First-principles data

When Zn2Si (Fm-3m) is calculated with DFT (LDA), the formation enthalpy is 0.12 eV per atom.
When CsRb2BiF6 (R3) is calculated with GAM, the electron effective mass m* is 1.38 mₑ.
When La2Ru2GeSi (P4mm) is calculated with PET-OMAD-S (machine-learned potential), the formation enthalpy is -0.79 eV per atom.
We ran DFT-HSE06 on LaY3Se8 (Cm) and found that its calculated Eg is 2.36 eV.
We ran rVV10 on CrIrTe (Cmcm) and found that its volume per atom is 20.8 Å3/atom.
We ran MACE-MPA-0 (machine-learned potential) on MgCd2Zn3Se6 (P3m1) and found that its lowest optical-branch frequency at the BZ center (negative for an imaginary mode) is 23.53 cm-1.
We ran PET-MAD-S 1.6 (machine-learned potential) on Zr4Hf4SiGe3 (I4mm) (in the Zr4Ti4SiGe3 lattice) and found that its lowest optical-branch frequency at the BZ center (negative for an imaginary mode) is 69.49 cm-1.
We ran DFT-PBEsol on delafossite YCuO2 (R-3m) (biaxially strained by -2% in the (11-20) plane) (remark: without LO-TO splitting) and found that its maximum zone-center phonon frequency (no LO-TO splitting) is 707 cm-1.
When orthorhombic lead(II) bromide is calculated with PET-OMAD-S (machine-learned potential) (remark: without LO-TO splitting), the maximum zone-center phonon frequency (no LO-TO splitting) is 141 cm-1.
When Mn5Pt (Cmmm) is calculated with DFT-PBEsol (remark: doubtful), the formation enthalpy is -0.12 eV per atom.
We ran DFT-HSE06 on Co3Al2Ge2 (Immm) ((100) biaxial strain, ε∥ = +1%, ε⊥ = 0) and found that its calculated Eg is 0.00 eV.
When Zr4TiCu (P4/mmm) is calculated with DFT-HSE06, the calculated Eg is 0.00 eV.